First-principles data

Crystal; Space group; Case; experiment; Method; Result
ZnSiN2; No. 160; -; -; PBEsol; "lattice constant a 3.056 Å; lattice constant c 15.48 Å; density 4.835 g/cm³; mean distance to the nearest neighbour 1.777 Å; shortest distance from N to its first shell of neighbours 1.653 Å; longest distance from N to its first shell of neighbours 2.090 Å"
rutile GeO2; P42/mnm; +0.75% biaxial strain in the (001) plane; unstrained GeO2 (rutile, P42/mnm): a = 4.39, c = 2.86 Å, density 6.2777 g/cm³ (298 K, X-ray density); PBEsol; "lattice constant a 4.464 Å; lattice constant c 2.873 Å; density 6.071 g/cm³; mean distance to the nearest neighbour 1.884 Å; shortest distance from O to its first shell of neighbours 1.884 Å; longest distance from O to its first shell of neighbours 1.937 Å"
Al2NiRh; No. 123; -; -; PBEsol; "lattice constant a 2.929 Å; lattice constant c 5.815 Å; density 7.174 g/cm³; mean distance to the nearest neighbour 2.513 Å"
rocksalt SrS; No. 225; at 2 GPa; "SrS (Fm-3m) at ambient pressure: density 3.643 g/cm³; SrS (cubic, Fm-3m) at ambient pressure: a = 6.02 Å"; PBEsol; "lattice constant a 5.908 Å; density 3.856 g/cm³; mean distance to the nearest neighbour 2.954 Å; shortest distance from Sr to its first shell of neighbours 2.954 Å; longest distance from Sr to its first shell of neighbours 2.954 Å; change in volume -3.418 %"
AlN; -; -; a = 3.112 Å (wurtzite), density 3.26 g/cm³ (hexagonal, theoretical); PBEsol; "lattice constant a 3.114 Å; lattice constant c 4.984 Å; density 3.253 g/cm³; mean distance to the nearest neighbour 1.891 Å; shortest distance from N to its first shell of neighbours 1.891 Å; longest distance from N to its first shell of neighbours 1.904 Å"
zinc-blende CdS; F-43m; -; a = 5.82 Å (zincblende, 300 K), density 4.82 g/cm³ (cubic); PBEsol; "lattice constant a 5.834 Å; density 4.832 g/cm³; mean distance to the nearest neighbour 2.526 Å; mean distance from Cd to its 4 nearest neighbours 2.526 Å"
ZnGeN2; No. 166; -2.4% biaxial strain in the (0001) plane; -; PBEsol; "lattice constant a 2.886 Å; lattice constant c 15.24 Å; density 7.528 g/cm³; mean distance to the nearest neighbour 2.051 Å; shortest distance from Zn to its first shell of neighbours 2.193 Å; longest distance from Zn to its first shell of neighbours 2.193 Å"
AlIr2W; No. 123; -; -; PBEsol; "lattice constant a 2.826 Å; lattice constant c 7.030 Å; density 17.61 g/cm³; mean distance to the nearest neighbour 2.625 Å"
GaAlP2; P3m1; +1% biaxial strain in the (0001) plane; -; PBEsol; "lattice constant a 3.885 Å; lattice constant c 6.305 Å; density 3.196 g/cm³; mean distance to the nearest neighbour 2.372 Å; shortest distance from Al to its first shell of neighbours 2.373 Å; longest distance from Al to its first shell of neighbours 2.378 Å"
perovskite KMgF3; Pm-3m; -; a = 4 Å (perovskite), density 3.15 g/cm³ (perovskite, single crystal, 293 K, bulk density); r2SCAN; "lattice constant a 3.970 Å; density 3.194 g/cm³; mean distance to the nearest neighbour 2.150 Å; mean distance from Mg to its 6 nearest neighbours 1.985 Å"
HgZnSTe; R3m; -; -; r2SCAN; "lattice constant a 4.269 Å; lattice constant c 20.70 Å; density 6.491 g/cm³; mean distance to the nearest neighbour 2.465 Å"
NbZrHf2N4; No. 119; -; -; PBEsol; "lattice constant a 4.486 Å; lattice constant c 8.969 Å; density 10.99 g/cm³; mean distance to the nearest neighbour 2.224 Å"
AlB2-type NbB2; No. 191; at 8 GPa; NbB2 (ε, hexagonal, P6/mmm) at ambient pressure: a = 3.089, c = 3.303 Å, density 7 g/cm³ (theoretical density from lattice); PBEsol; "lattice constant a 3.071 Å; lattice constant c 3.257 Å; density 7.149 g/cm³; mean distance to the nearest neighbour 1.984 Å; shortest distance from Nb to its first shell of neighbours 2.407 Å; longest distance from Nb to its first shell of neighbours 2.407 Å"
InBPSb; No. 160; -1.5% biaxial strain in the (0001) plane; -; PBEsol; "lattice constant a 3.840 Å; lattice constant c 19.70 Å; density 5.512 g/cm³; mean distance to the nearest neighbour 2.175 Å; shortest distance from P to its first shell of neighbours 1.948 Å; longest distance from P to its first shell of neighbours 1.948 Å"
Ag; Fm-3m; at 5 GPa; "Ag (cubic close-packed, Fm-3m) at ambient pressure: density 10.5 g/cm³; Ag (fcc, Fm-3m) at ambient pressure: a = 4.086 Å (298 K)"; PBEsol; "lattice constant a 4.004 Å; density 11.16 g/cm³; mean distance to the nearest neighbour 2.831 Å; shortest distance from Ag to its first shell of neighbours 2.831 Å; longest distance from Ag to its first shell of neighbours 2.831 Å; change in volume -3.690 %"
ordered Sc0.5In0.5N; No. 156; +3.6% biaxial strain in the (0001) plane; -; PBEsol; "lattice constant a 3.657 Å; lattice constant c 4.706 Å; density 5.721 g/cm³; mean distance to the nearest neighbour 2.112 Å; shortest distance from In to its first shell of neighbours 2.112 Å; longest distance from In to its first shell of neighbours 2.328 Å"